Calculated properties

## ZnRu$_2$Y$_5$ (space group I4/mcm, no. 140), 99Ru Mössbauer parameters
r2SCAN results
chemical isomer shift of Ru relative to ruthenium metal: 0.23 mm/s
quadrupole coupling eQV_zz at the Ru site: -0.40 mm/s
V$_{zz}$ at the Ru nucleus: -5.12 ×10²¹ V/m²
EFG asymmetry parameter η at the Ru site: 0.16

## Ni$_2$MnGe$_3$ (space group Cmmm, no. 65)
r2SCAN results
volume per atom: 14.6 Å^3/atom

## ZnLi$_2$Ge (space group F$\bar{4}$3m, no. 216)
r2SCAN results
G: 48.9 GPa
E: 114 GPa
Poisson ratio: 0.16
crystallographic density D$_x$: 4.45 g/cm³
bulk modulus B: 56.2 GPa
elastic anisotropy index Aᵁ: 0.95
observed: ZnLi2Ge (low-temperature β, Li2ZnSi type, P-3m1): density 3.77 g/cm³ (X-ray density, X-ray diffraction)

## PaTm$_3$Cs$_3$S$_8$ (space group R$\bar{3}$m, no. 166)
r2SCAN+rVV10 results
remark: 4f levels left out
calculated band-gap energy: 0.43 eV

## In$_5$ScLa$_6$ (space group P2/m, no. 10)
r2SCAN results
C44: 29.1 GPa
C55: 12.9 GPa
C66: 29.0 GPa
C15: -1.9 GPa
C25: 6.2 GPa
C35: 7.8 GPa

## Cd$_2$ZrF$_8$·6H$_2$O (space group C2/c, no. 15)
r2SCAN with spin–orbit coupling results
spin splitting of the valence band: 0.00 meV
coefficient α of the SOC-induced valence-band spin splitting: 0.00 eV Å
spin splitting of the conduction band: 0.00 meV
spin-splitting strength α in the conduction band: 0.00 eV Å

## C$_{16}$H$_{10}$ClN$_3$O$_2$Zn (space group P2$_1$/m, no. 11)
r2SCAN+rVV10 results
Bader volume averaged over Zn sites: 11.5 Å3
Bader volume averaged over C sites: 9.5 Å3
Bader volume averaged over O sites: 15.7 Å3
Bader volume averaged over N sites: 13.9 Å3
Bader volume averaged over H sites: 5.7 Å3
Bader volume averaged over Cl sites: 32.8 Å3

## Zr2Ir4Zn3 (space group C2/m)
r2SCAN results
reflectance at 450 nm: 50 %
reflectance at 550 nm: 53 %
reflectance at 633 nm: 54 %
reflectance at 650 nm: 54 %